DFT results

| Formula | Case | Method | Remark | Interaction energy ΔE_int at 2.2 Å [eV] | Interaction energy ΔE_int at 2.4 Å [eV] |
|---|---|---|---|---|---|
| an isolated pair of neutral Ga and Nb atoms | lowest electronic state found, relative to the separate atoms | scalar-relativistic ωB97M-V | not checked against measurements | -0.925 | -1.531 |